At the HSE12 level, pyrochlore La2Zr2O7 (pressurized to 6 GPa) shows a computed VBM–CBM gap of 6.15 eV. At the BEEF-vdW level, monoclinic Mg3Pt2Ga4 in C2/m, #12 shows a computed VBM–CBM gap of 0.00 eV. At the LAK level, cubic VCd3 in Pm-3m, #221 shows a computed VBM–CBM gap of 0.00 eV. At the HSE06 level, trigonal CdTiSeO6 in P-31c, #163 shows a computed VBM–CBM gap of 3.39 eV. At the GW (G0W0@r2SCAN) level, orthorhombic SnPbGe4Si10 in Amm2, #38 (+1.5% (010) biaxial strain, out-of-plane dimension fixed) shows a computed VBM–CBM gap of 0.82 eV. At the LAK level, Ag2CaSiS4 in Pmn21 shows a computed VBM–CBM gap of 2.58 eV. According to DD-r2SCANH, C8H12N4 in P-1 (at 2 GPa) has a computed VBM–CBM gap of 6.86 eV. According to evGW0@PBEsol, YSc3InN5 in Imm2 has a computed VBM–CBM gap of 1.53 eV. At the AM05 level, tetragonal WIrCu in I4mm, #107 shows a computed VBM–CBM gap of 0.00 eV. According to B3PW91, orthorhombic Ga5Sb3Se3 in Pmm2, #25 has a computed VBM–CBM gap of 1.08 eV. According to HSE06, rhombohedral Sb2Se2Te in R3m, #160 has a computed VBM–CBM gap of 0.61 eV. According to DD-RSH-CAM, monoclinic Mg3P2 in C2/m, #12 has a computed VBM–CBM gap of 2.07 eV. When Mg3P2 (Ia-3) is measured, the band gap is 1.6 eV (approximate value). At the r2SCAN level, tetragonal ordered Ga0.5Al0.5Se in I4/mcm, #140 shows a computed VBM–CBM gap of 0.32 eV. At the HSE06+D3(BJ) level, orthorhombic CuF2 in Cmce, #64 (remark: not the ground state) shows a computed VBM–CBM gap of 3.98 eV. At the PBEsol level, tetragonal IrPtNi2Al4 in I4mm, #107 (-1.5% [110] uniaxial strain) shows a computed VBM–CBM gap of 0.00 eV. At the HSE06 level, rhombohedral NbTiS2Se2 in R3m, #160 (pressurized to 3 GPa) shows a computed VBM–CBM gap of 0.00 eV.